DFT results

r²SCAN run on GaNTi3 (Cmcm, #63) finished: energy of formation = -1.2 eV/atom
r²SCAN run on Mn3FeCo4 (P4/mmm) finished: energy of formation = -0.2 eV/atom
HSE06+D3 run on N71SbW4 (P1, #1) finished: energy of formation = 0.7 eV/atom
r²SCAN run on SrO2 (Immm) finished: energy of formation = -2.1 eV/atom; vs measured: SrO2 (I4/mmm): formation enthalpy = -154 kcal/mol, or -2.23 eV/atom (298 K)